Q: What does HSE06 give for Cs2LiScCl6 (cesium lithium scandium chloride) (Fm-3m, #225)?
A: The formation enthalpy is -2.23 eV atom⁻¹.

Q: What does r²SCAN+rVV10 give for Cs2ZnTiSe4 (cesium zinc titanium selenide) (C222, #21)?
A: The formation enthalpy is -1.27 eV atom⁻¹.

Q: What does r²SCAN+rVV10 give for BaSrNBr (R-3m, #166)?
A: The formation enthalpy is -1.52 eV atom⁻¹.

Task: estimate the r2SCAN result for BaBi2 intermetallic (Fd-3m, #227).
Answer: formation enthalpy -0.67 eV atom⁻¹